Simulation summary

TiNi₆Si (P4/mmm) by r2SCAN meta-GGA -> E_form -0.5 eV per atom
Li₄MnNiGe₂S₈ (Amm2) by r2SCAN meta-GGA -> magnetization M 0.4 μB per atom
MgZr₄N₅ (Immm), +3% biaxial strain in the (001) plane by AM05 -> electronic density of states near the Fermi level (within about 0.2 eV) 0.263 states/eV per atom
Ag₅In₂ (P-1) by r2SCAN meta-GGA -> calculated VBM–CBM gap 0.0 eV
IrCo₅Ag₂ (Amm2) by r2SCAN meta-GGA -> volumetric mass density 11.14 g/cm³, average nearest-neighbor distance ⟨dNN⟩ 2.509 Å, a 4.281 Å, b lattice parameter 5.415 Å, unit cell dimension c 9.038 Å, average of the 12 shortest interatomic distances from the Ag site 2.677 Å
Zn₃S₂Se (P6₃mc) by GGA-PBEsol -> a 3.848 Å, unit cell dimension c 18.97 Å, volumetric mass density 4.630 g/cm³, average nearest-neighbor distance ⟨dNN⟩ 2.340 Å, min. S–1NN distance 2.318 Å, maximum distance from S to its first-shell neighbors 2.344 Å
Ti2Pt2InSb (I-42d), +2.4% biaxial strain in the (001) plane, other dimensions held by HSE06 hybrid DFT -> calculated VBM–CBM gap 1.2 eV
Ag5Cu3 (I4mm), -3% uniaxial strain along [100] by PET-OMAD-S (machine-learned potential) -> total energy per atom referenced to zero strain 2.927 meV per atom, uniaxial stress (tension positive) -1.866 GPa
LiSc4Ir2 (R-3m) by r2SCAN meta-GGA -> E_form -0.8 eV per atom
MgNi₂ (Fd-3m) by GGA-PBEsol -> E_form -0.2 eV per atom [observed: MgNi2 (MgNi2 type (C36), P63/mmc): formation enthalpy -55.3 kJ/mol (298 K)]
Hf₂Zr₂SSe₇ (P3m1), -1.5% biaxial strain in the (0001) plane by r²SCAN+rVV10 -> relative change in the (0001) interplanar spacing 0.707 %
Pt₃Cu₅ (P4mm) by SevenNet-l3i5 (machine-learned potential) -> E_form -0.1 eV per atom
Nb₄InAlC₂ (P-6m2), on the lattice of V4InAlC2 by SOGGA -> electronic density of states near the Fermi level (within about 0.2 eV) 0.348 states/eV per atom
Co2Ni3Cu2Al7 (Amm2), -3% biaxial strain in the (010) plane, other dimensions held by r2SCAN meta-GGA -> electronic density of states near the Fermi level (within about 0.4 eV) 0.339 states/eV per atom, total energy per atom referenced to zero strain 30.95 meV per atom, average in-plane stress (tensile positive) -14.98 GPa
CoRh₃Sb₄P₄ (P1), on the lattice of CoRh3As4P4 by GGA-PBEsol -> directionally averaged hole effective mass (harmonic mean) 0.382 m_0
Ba2AuO2I (R-3m) by LAK (remark: doubtful: it includes the strain energy of another functional's geometry) -> E_form -2.2 eV per atom
BaMgCu (P4/nmm) by r2SCAN meta-GGA -> calculated VBM–CBM gap 0.0 eV
Bi₂AsSeCl (I-4m2) by r2SCAN meta-GGA (remark: doubtful: the average over energy may be far from the value at the Fermi level itself, and can even change the other way) -> electronic density of states near the Fermi level (within about 0.2 eV) 0.063 states/eV per atom
KTcCl6 (R-3m), +1.12% shear strain between [1-100] and [11-20] by PET-MAD-S 1.6 (machine-learned potential) -> total energy per atom referenced to zero strain 0.065 meV per atom, shear component of the stress tensor 0.053 GPa
Co₉B₂Ge₄ (I-42m) by BEEF-vdW -> magnetization M 0.4 μB per atom
ordered Mo₀.₅W₀.₅Si₂ (P4/nmm) by r2SCAN meta-GGA -> E_form -0.4 eV per atom
Ca₂Co₃Cd (R-3m) by DFT-LDA -> lowest zone-centre optic mode frequency (negative when imaginary) 86.59 cm^-1
Cu₄Cl₂IBr (I-4) by HSE06 hybrid DFT -> volumetric mass density 4.799 g/cm³, average nearest-neighbor distance ⟨dNN⟩ 2.424 Å, a 5.675 Å, unit cell dimension c 11.43 Å, average of the 4 shortest interatomic distances from the Cu site 2.466 Å
BaSe2S (P-421m) by HSE06 hybrid DFT -> calculated VBM–CBM gap 2.0 eV
Fe₂InSi (P4/mmm) by r2SCAN meta-GGA (remark: doubtful: it relaxed to a cell whose proportions differ from the given one's by over 8%) -> isotropic aggregate VP 5.120 km/s, transverse sound velocity vt of the polycrystalline aggregate 2.639 km/s, Debye temperature from elastic constants 367.5 K
As2S2Se (R3m), -1% biaxial strain in the (0001) plane by r²SCAN+D3(BJ) -> me* 0.17 m_0
AgSnBi (Cm) by PET-OMat-S (machine-learned potential) -> E_form 0.1 eV per atom
MgLu₂S₃ (P-3m1) by GGA-PBEsol -> single-crystal elastic constant C33 142.3 GPa, single-crystal elastic constant C44 70.27 GPa, Poisson's ratio (Voigt–Reuss–Hill average) 0.278, isotropic aggregate VP 4.765 km/s, transverse sound velocity vt of the polycrystalline aggregate 2.644 km/s, Debye temperature from elastic constants 332.1 K
WInO₄ (P-3m1), -3% biaxial strain in the (10-10) plane, other dimensions held by GGA-PBEsol -> total energy per atom referenced to zero strain 10.66 meV per atom, average in-plane stress (tensile positive) -3.010 GPa
CuMgSe₂ (Cmc2₁) by r2SCAN meta-GGA -> volume per atom 22 Å³/atom
Fe8Co (I4/mmm) by EAM (force field) -> volume per atom 12 Å³/atom
NaCoC₄O₄ (I-4m2) by PET-OMat-S (machine-learned potential) -> Hill shear modulus 4.48 GPa, VRH Young's modulus 12.35 GPa, Poisson's ratio (Voigt–Reuss–Hill average) 0.377, isotropic aggregate VP 3.343 km/s, transverse sound velocity vt of the polycrystalline aggregate 1.486 km/s, Debye temperature from elastic constants 198.7 K